Computed values

crystal & system & functional & remark & result \\
\hline
w-Al$_{0.67}$Sc$_{0.33}$N(0001) capacitor (Al(111) electrodes, shorted, V = 0) & 8 cation planes thick, ordered alloy with zigzag chains of the rarer cation, fcc Al strained to fit the film, abrupt single-domain model, polarized from bottom to top, with one N vacancy in the layer of cation plane 6 from the bottom, one per 55 Å², neutral cell, planes counted from the interface that the polarization points away from & r²SCAN+rVV10 & not checked against measurements; an electrode reconstructed & average atoms-in-molecules (AIM) charge per cation in cation layer 7 2.22 e; average atoms-in-molecules (AIM) charge per cation in cation layer 8 2.01 e \\
ferroelectric Pca2_1 Hf$_{0.5}$Zr$_{0.5}$O$_{2}$(001) film sandwiched between V-terminated VN(111) electrodes under short-circuit conditions & 8 cation planes thick, ordered alloy, rock-salt VN strained to fit the film, abrupt single-domain model, polarization counted from cubic fluorite, polarized from bottom to top, with one O moved from the film's outermost layer into the electrode at the top interface, one per 79 Å², neutral cell, planes counted from the interface that the polarization points away from & r²SCAN+rVV10 & not checked against measurements; an electrode reconstructed; the vacancy moved or changed its form; the defect may be spread over several sites & average atoms-in-molecules (AIM) charge per cation in cation layer 7 2.66 e; average atoms-in-molecules (AIM) charge per cation in cation layer 8 2.18 e \\
short-circuited W(110)/HfO$_{2}$(001)/W(110) capacitor with a polar Pca2_1 film & film of 10 cation planes, bcc W strained to match the film, sharp interfaces with a single domain, polarization referenced to cubic fluorite, plane 1 at the interface the polarization points away from & r²SCAN+rVV10 & not checked against measurements & average atoms-in-molecules (AIM) charge per cation in cation layer 7 2.66 e; average atoms-in-molecules (AIM) charge per cation in cation layer 8 2.66 e; average atoms-in-molecules (AIM) charge per cation in cation layer 9 2.65 e; average atoms-in-molecules (AIM) charge per cation in cation layer 10 2.29 e \\
a shorted capacitor of wurtzite Al0.67Sc0.33N (0001) between Mo(110) electrodes & 8 cation planes thick, ordered alloy with zigzag chains of the rarer cation, bcc Mo strained to fit the film, abrupt single-domain model, with Al in place of all the outermost cations at its top interface, polarized away from the top interface, planes counted from the interface that the polarization points away from & r²SCAN+rVV10 & not checked against measurements & average atoms-in-molecules (AIM) charge per cation in cation layer 7 2.22 e; average atoms-in-molecules (AIM) charge per cation in cation layer 8 2.03 e \\
metal-ferroelectric-metal stack of (001)-oriented P4mm BaTiO$_{3}$ and Pt(001) electrodes at zero bias & 17 cation planes thick, ending in TiO2, fcc Pt strained to fit the film, abrupt single-domain model, with Sn in place of all the outermost cations at its top interface, polarized toward the top interface, reached by spontaneous reversal from the opposite polarity, planes counted from the interface that the polarization points away from & r²SCAN+rVV10 & not checked against measurements & average atoms-in-molecules (AIM) charge per cation in cation layer 7 2.28 e; average atoms-in-molecules (AIM) charge per cation in cation layer 8 1.57 e; average atoms-in-molecules (AIM) charge per cation in cation layer 9 2.28 e; average atoms-in-molecules (AIM) charge per cation in cation layer 10 1.57 e; average atoms-in-molecules (AIM) charge per cation in cation layer 11 2.28 e; average atoms-in-molecules (AIM) charge per cation in cation layer 12 1.57 e \\
ferroelectric Pca2_1 Hf$_{0.5}$Zr$_{0.5}$O$_{2}$(001) film sandwiched between Ti-terminated TiN(111) electrodes under short-circuit conditions & 8 cation planes thick, ordered alloy, rock-salt TiN strained to fit the film, abrupt single-domain model, polarization counted from cubic fluorite, with Ru in place of the metal of the electrode's first plane at its top interface, polarized toward the top interface, planes counted from the interface that the polarization points away from & r²SCAN+rVV10 & not checked against measurements & average atoms-in-molecules (AIM) charge per cation in cation layer 7 2.66 e; average atoms-in-molecules (AIM) charge per cation in cation layer 8 2.41 e \\
a shorted capacitor of wurtzite Al0.86Sc0.14N (0001) between MoSi2(110) electrodes & 8 cation planes thick, ordered alloy with zigzag chains of the rarer cation, tetragonal MoSi2 strained to fit the film, abrupt single-domain model, planes counted from the interface that the polarization points away from & r²SCAN+rVV10 & not checked against measurements; the electrode is strained by up to 7.5%; an electrode reconstructed & average atoms-in-molecules (AIM) charge per cation in cation layer 7 2.32 e; average atoms-in-molecules (AIM) charge per cation in cation layer 8 2.19 e \\
ferroelectric Pca2_1 ZrO$_{2}$(001) film sandwiched between Ti-terminated TiN(111) electrodes under short-circuit conditions & 8 cation planes thick, rock-salt TiN strained to fit the film, abrupt single-domain model, polarization counted from cubic fluorite, with 1/2 O added for each outermost cation at its top interface, polarized away from the top interface, planes counted from the interface that the polarization points away from & r²SCAN+rVV10 & not checked against measurements & average atoms-in-molecules (AIM) charge per cation in cation layer 7 2.63 e; average atoms-in-molecules (AIM) charge per cation in cation layer 8 1.90 e \\
a shorted capacitor of wurtzite Al0.67Sc0.33N (0001) on W(110) and under Al(111) & 8 cation planes thick, ordered alloy with zigzag chains of the rarer cation, bcc W and fcc Al strained to fit the film, abrupt single-domain model, polarized toward the top interface, planes counted from the interface that the polarization points away from & r²SCAN+rVV10 & not checked against measurements & average atoms-in-molecules (AIM) charge per cation in cation layer 7 2.22 e; average atoms-in-molecules (AIM) charge per cation in cation layer 8 2.05 e \\
w-Zn$_{0.67}$Mg$_{0.33}$O(0001) capacitor (Ta(110) electrodes, shorted, V = 0) & 8 cation planes thick, ordered alloy with zigzag chains of the rarer cation, bcc Ta strained to fit the film, single domain, planes counted from the interface that the polarization points away from & r²SCAN+rVV10 & not checked against measurements; an interface reacted & average atoms-in-molecules (AIM) charge per cation in cation layer 7 1.24 e; average atoms-in-molecules (AIM) charge per cation in cation layer 8 0.77 e \\